DFT results

A neutral Se vacancy (site 2 of 3) in Cd4Hg3Se3Te4 [Cm] (42-atom cell, from the pure elements) was studied in rev-vdW-DF2 (remark: doubtful: it includes the strain energy of another functional's geometry), where its ΔEf equals 1.54 eV. A neutral Se vacancy (site 4 of 6) in Ag3In2GaSe6 [C2] (24-atom cell, from the pure elements) was studied in SevenNet-0 (machine-learned potential), where its ΔEf equals 2.04 eV. A Va(S)^{×} center (site 3 of 3) in Cd5HgS3Se3 [P3m1, #156] (36-atom cell, from the pure elements) was studied in DFT-PBEsol, where its ΔEf equals 2.69 eV. A Va(Zr)^{×} center (next to 6 Mg and 6 Zr) in Mg4Zr5 [I4/mmm, #139] (27-atom cell, Zr-rich) was studied in SCAN+rVV10 (remark: doubtful: it includes the strain energy of another functional's geometry), where its ΔEf equals 1.81 eV.